Computed values

amorphous HfO2 with 6.7 OH per nm², reaction C6H15OSi* + H* → C6H16OSi at a full inhibitor layer of butyl(dimethylamino)dimethylsilane (bound by SiMe2(nBu)(NMe2) + H* → SiC6H15* + C2H7N; 2.5 per nm²), 1.19 nm² cell
functional: transition-state theory on optB88-vdW//r²SCAN+rVV10
remark: r2SCAN+rVV10 missed its lab check on layers' densities and losses; crowded by its periodic images; one patch of a glass that a learned potential made
k<sub>B</sub> T² d ln k<sub>fwd</sub>/dT at 250 °C: 0.32 eV
log10 of the forward reaction rate constant in s⁻¹, T = 250 °C: 10.2
log10 of the back-reaction rate constant in s⁻¹ at 250 °C: 11.6

non-crystalline Al<sub>2</sub>O<sub>3</sub> with 7.2 surface OH groups per square nanometer, reaction C4H4N* + H* → pyrrole at a full inhibitor layer of pyrrole (bound by pyrrole + OH* → C4H4N* + H2O; 2.7 per nm²), 1.11 nm² cell
functional: transition-state theory on ωB97M-V//r²SCAN+rVV10
remark: r2SCAN+rVV10 missed its lab check on layers' densities and losses; one patch of a glass that a learned potential made; the slab has a lower form
k<sub>B</sub> T² d ln k<sub>fwd</sub>/dT at 250 °C: 0.60 eV
log10 of the forward reaction rate constant in s⁻¹, T = 250 °C: 7.3
log10 of the back-reaction rate constant in s⁻¹ at 250 °C: 5.4
Arrhenius activation energy for product desorption into the gas phase at 250 °C: 0.54 eV
log10(k<sub>des</sub>/s⁻¹) of the gaseous product at 250 °C: 10.6